Simulation summary

B3LYP-D4/C-PCM gives transition state 3 of the Ti(OH)₃-OTi(OH)₃ + HF₂⁻ reaction in water (Ti–O scission pathway, cluster model of TiO₂) (3 further explicit waters, etchant at 1 mol/L, a path on which the metal first binds the new group; at this point: Ti-O breaks) a Ti–O distance to the leaving group of 3.253 Å and a magnitude of the imaginary frequency ν‡ of 34 cm⁻¹.